Computed values

HSE06 hybrid DFT run on Au4 In4 Se1 Te7 [Cm] finished: density = 6.615 g cm⁻³, average nearest-neighbor distance ⟨d_NN⟩ = 2.606 Å, unit cell dimension a = 14.26 Å, b lattice parameter = 8.833 Å, unit-cell edge length c = 8.848 Å, lattice angle β of the conventional cell = 90.43 deg
r²SCAN+D3(BJ) run on Ga2 Te5 [C2/m] finished: density = 5.746 g cm⁻³, average nearest-neighbor distance ⟨d_NN⟩ = 2.663 Å, unit cell dimension a = 13.38 Å, b lattice parameter = 4.172 Å, unit-cell edge length c = 9.969 Å, lattice angle β of the conventional cell = 126.2 deg; vs observed: Ga2 Te5 (tetragonal, I4/m): density 5.85 g/cm³
r2SCAN meta-GGA run on Ni2 Pb3 Sn1 Zn1 [Cm] finished: density = 10.29 g cm⁻³, average nearest-neighbor distance ⟨d_NN⟩ = 2.672 Å, average bond length from Sn to its 4 closest atoms = 2.718 Å, average bond length from Pb to its 4 closest atoms = 2.793 Å
r2SCAN meta-GGA run on Co1 In6 Ni1 [Pmn21] finished: density = 8.043 g cm⁻³, average nearest-neighbor distance ⟨d_NN⟩ = 2.599 Å, unit cell dimension a = 7.187 Å, b lattice parameter = 6.808 Å, unit-cell edge length c = 6.806 Å, average bond length from Co to its 9 closest atoms = 2.684 Å
r2SCAN meta-GGA run on In4SbP3 [P-43m] finished: density = 5.008 g cm⁻³, average nearest-neighbor distance ⟨d_NN⟩ = 2.609 Å, unit cell dimension a = 6.068 Å, average bond length from P to its 4 closest atoms = 2.589 Å, average bond length from Sb to its 4 closest atoms = 2.751 Å
r2SCAN meta-GGA run on Pb3 Se2 Sn1 Te2 [Fmm2] finished: density = 7.366 g cm⁻³, average nearest-neighbor distance ⟨d_NN⟩ = 3.007 Å, unit cell dimension a = 8.944 Å, b lattice parameter = 12.65 Å, unit-cell edge length c = 9.196 Å, average bond length from Pb to its 6 closest atoms = 3.202 Å
HSE06 hybrid DFT run on As2 Rh2 Se1 Te1 [P21] finished: density = 8.418 g cm⁻³, average nearest-neighbor distance ⟨d_NN⟩ = 2.475 Å, unit cell dimension a = 6.051 Å, b lattice parameter = 6.054 Å, unit-cell edge length c = 6.055 Å, lattice angle β of the conventional cell = 90.80 deg
DFT (PBEsol) run on As1 Ga1 In3 Sb3 [Pm] finished: density = 5.334 g cm⁻³, average nearest-neighbor distance ⟨d_NN⟩ = 2.663 Å, unit cell dimension a = 7.647 Å, b lattice parameter = 4.478 Å, unit-cell edge length c = 7.769 Å, lattice angle β of the conventional cell = 90.05 deg
r2SCAN meta-GGA run on Al2 Co1 Ir1 [P4/mmm] (remark: doubtful) finished: density = 10.09 g cm⁻³, average nearest-neighbor distance ⟨d_NN⟩ = 2.518 Å, unit cell dimension a = 5.859 Å, unit-cell edge length c = 5.848 Å, average bond length from Ir to its 8 closest atoms = 2.550 Å
r2SCAN meta-GGA run on Al2 Ga3 N2 Sb3 [Cm] finished: density = 5.415 g cm⁻³, average nearest-neighbor distance ⟨d_NN⟩ = 2.174 Å, unit cell dimension a = 20.06 Å, b lattice parameter = 3.814 Å, unit-cell edge length c = 5.465 Å, lattice angle β of the conventional cell = 105.7 deg
DFT (PBEsol) run on YNpSb2 [P4/mmm] finished: density = 8.284 g cm⁻³, average nearest-neighbor distance ⟨d_NN⟩ = 3.050 Å, average bond length from Np to its 6 closest atoms = 3.056 Å, average bond length from Y to its 6 closest atoms = 3.056 Å
HSE06 hybrid DFT run on ordered Sc0.5Al0.5N [P-4m2] finished: density = 3.367 g cm⁻³, average nearest-neighbor distance ⟨d_NN⟩ = 1.968 Å, average bond length from Al to its 4 closest atoms = 1.933 Å, average bond length from Sc to its 4 closest atoms = 2.073 Å
HSE06 hybrid DFT run on C3 Lu4 [I-43d] finished: density = 10.96 g cm⁻³, average nearest-neighbor distance ⟨d_NN⟩ = 2.362 Å, unit cell dimension a = 7.640 Å, average bond length from Lu to its 3 closest atoms = 2.362 Å
r2SCAN meta-GGA run on Al4 S3 Se2 Te1 [Cm] finished: density = 3.034 g cm⁻³, average nearest-neighbor distance ⟨d_NN⟩ = 2.330 Å, unit cell dimension a = 12.49 Å, b lattice parameter = 7.027 Å, unit-cell edge length c = 7.035 Å, lattice angle β of the conventional cell = 119.8 deg
HSE06 hybrid DFT run on Bi4 Cs3 Pt2 Rb1 [Amm2] finished: density = 6.851 g cm⁻³, average nearest-neighbor distance ⟨d_NN⟩ = 3.109 Å, unit cell dimension a = 7.131 Å, b lattice parameter = 7.809 Å, unit-cell edge length c = 14.89 Å, average bond length from Cs to its 2 closest atoms = 3.756 Å
r2SCAN meta-GGA run on HfZrTi2Te6 [Pm] finished: density = 6.927 g cm⁻³, average nearest-neighbor distance ⟨d_NN⟩ = 2.808 Å, unit cell dimension a = 7.180 Å, b lattice parameter = 3.958 Å, unit-cell edge length c = 9.866 Å, lattice angle β of the conventional cell = 104.8 deg
HSE06 hybrid DFT run on Ag1 H4 K3 [Imm2] finished: density = 2.356 g cm⁻³, average nearest-neighbor distance ⟨d_NN⟩ = 2.094 Å, unit cell dimension a = 6.075 Å, b lattice parameter = 8.486 Å, unit-cell edge length c = 6.266 Å, average bond length from K to its 3 closest atoms = 2.736 Å
r2SCAN meta-GGA run on Ba2ZnHg3Al2Ge2 [C2] finished: density = 7.755 g cm⁻³, average nearest-neighbor distance ⟨d_NN⟩ = 2.838 Å, unit cell dimension a = 6.455 Å, b lattice parameter = 11.72 Å, unit-cell edge length c = 6.462 Å, lattice angle β of the conventional cell = 91.62 deg
HSE06+D3 run on Ag4 Bi3 O4 S4 Sb1 [I4mm] finished: density = 8.290 g cm⁻³, average nearest-neighbor distance ⟨d_NN⟩ = 2.443 Å, unit cell dimension a = 5.508 Å, unit-cell edge length c = 18.12 Å, average bond length from Bi to its 4 closest atoms = 2.345 Å, average bond length from Sb to its 4 closest atoms = 2.177 Å
r2SCAN meta-GGA run on Al1 Ti3 V2 [Cmmm] finished: density = 4.879 g cm⁻³, average nearest-neighbor distance ⟨d_NN⟩ = 2.627 Å, unit cell dimension a = 4.540 Å, b lattice parameter = 12.73 Å, unit-cell edge length c = 3.210 Å, average bond length from V to its 8 closest atoms = 2.696 Å
r2SCAN meta-GGA run on Br2 Cs1 H1 [I4/mcm] finished: density = 3.486 g cm⁻³, average nearest-neighbor distance ⟨d_NN⟩ = 2.213 Å, unit cell dimension a = 7.757 Å, unit-cell edge length c = 9.301 Å, average bond length from Cs to its 8 closest atoms = 3.742 Å
HSE06 hybrid DFT run on Li4S3OH4 [Pm] finished: density = 1.485 g cm⁻³, average nearest-neighbor distance ⟨d_NN⟩ = 1.504 Å, unit cell dimension a = 5.280 Å, b lattice parameter = 5.776 Å, unit-cell edge length c = 5.288 Å, lattice angle β of the conventional cell = 93.49 deg
DFT (PBEsol) run on Pb4Sn2S2Te3Se [Cm] finished: density = 7.569 g cm⁻³, average nearest-neighbor distance ⟨d_NN⟩ = 2.989 Å, unit cell dimension a = 22.57 Å, b lattice parameter = 4.347 Å, unit-cell edge length c = 7.554 Å, lattice angle β of the conventional cell = 109.5 deg
r2SCAN meta-GGA run on Ni1 Pd3 Pt4 Sn4 [Cm] finished: density = 13.15 g cm⁻³, average nearest-neighbor distance ⟨d_NN⟩ = 2.644 Å, unit cell dimension a = 8.124 Å, b lattice parameter = 7.796 Å, unit-cell edge length c = 7.186 Å, lattice angle β of the conventional cell = 115.0 deg